First-principles data

The mean spectrum of 32 random O atoms in low-density non-crystalline InGaZnO₄ (mass density 5.53 g/cm³) (defect-free, 1 eV broadening, energy axis calibrated against the measured ZnO peak) was studied in r²SCAN with half a core hole (remark: such values missed their lab check; a learned potential made the glass), where its O K-edge absorption onset at a cross section of 0.25 Mb equals 531.83 eV, its O K-edge absorption centroid position in the 528–548 eV window equals 538.81 eV and its energy of the sole O K-edge XANES peak equals 536.6 eV. The reaction SnCl2(g) → SnCl2* (addition to dangling bonds; the Sn atom bridges the two sites) at two bonded surface atoms (bare Si and bare Si) on otherwise H-passivated Si(110) surface (surface cell area 1.25 nm²) was studied in RPBE//r²SCAN+rVV10 (remark: not checked against measurements), where its reaction energy relative to the separated reactants equals -0.39 eV. the gas-phase dissociative ionization e⁻ + SiF3(OtBu) → SiF3 + OtBu⁺ (rearranged) + 2 e⁻ was studied in ωB97M-V//ωB97X-D3(BJ) (remark: not checked against measurements), where its 0 K thermochemical threshold energy equals 11.37 eV. Sc-substituted rutile TiO₂ (8-f.u. supercell, 2 Sc_Ti, 1 oxygen vacancy) (lowest-energy configuration found, (110) film under -2% biaxial strain, space group Imm2, ideal rutile axes with a ≤ b) was studied in DFT (LDA) (remark: the same calculation in r2SCAN+rVV10 missed its lab check; for one orientation of the dopants; r2SCAN+rVV10 missed a lab check of how strain shifts anatase's soft mode; undoped rutile TiO2 comes out much too soft), where its soft-mode wavenumber along a equals 271 cm⁻¹, its soft-mode frequency along the b axis equals 271 cm⁻¹, its soft-mode frequency ωs in the c direction equals 274 cm⁻¹, its soft-mode fraction of the ionic dielectric tensor component ε_ion,aa equals 0.24, its relative contribution of the soft mode to the lattice dielectric constant along b equals 0.24 and its Δε_soft/ε_ion along c equals 0.11.